Computed values

crystal & symmetry & system & method & result \\
\hline
Σ11 (113)[1-10] symmetric tilt grain boundary in rock-salt TaC & - & - & DFT-r2SCAN & nearest-neighbor C-C distance (shortest) 1.46 Å; smallest distance between an carbon atom and any tantalum atom 2.12 Å; nearest-neighbor Ta-Ta distance (shortest) 3.04 Å \\
cubic C & Fd$\bar{3}$m & (111)[11$\bar{2}$] shear superimposed on a constant hydrostatic tensile stress of 2 GPa, other stress components relaxed, stress and strain relative to the hydrostatic state & DFT-r2SCAN & minimum C–C distance at maximum stress among atoms that are neighbors in the unstrained crystal 1.49 Å; d$_{max}$(C–C) at peak stress over the neighbour pairs of the undeformed lattice 1.68 Å \\